Calculated properties

InGaZnO4 (amorphous, low density, 5.24 g/cm³), O atom (bonded to 1 Ga and 2 Zn; 3.52 Å from the defect) at interstitial H (charge +1; as a hydroxyl; nearest metals Zn at 2.5 Å, In at 2.7 Å, Ga at 3.2 Å, Ga at 3.4 Å and Zn at 3.5 Å) by r2SCAN (remark: not checked against measurements; a learned potential made the glass; without the cell's charged background, about 0.2 eV higher per unit of positive charge; with the core hole its sign may differ) → initial-state ΔBE(O 1s) vs. the O mean in the defect-free film 0.60 eV, initial-state chemical shift of the O 1s XPS binding energy from the same atom's defect-free value 0.55 eV